## bare platinum(111), HfCl4 adsorbed on a full inhibitor layer of aniline (bound by aniline → aniline*; 1.8 per nm²), less one molecule per cell,, 1.67 nm² supercell
r2SCAN+rVV10 results
shortest chlorine–platinum distance, from the molecule to the surface: 2.49 Å
shortest hafnium–platinum distance, from the molecule to the surface: 2.67 Å
vertical position of the precursor's Hf atom relative to the topmost non-hydrogen atom of the unperturbed layer, positive above: -0.5 Å
Q_Bader(adsorbate): -0.15 e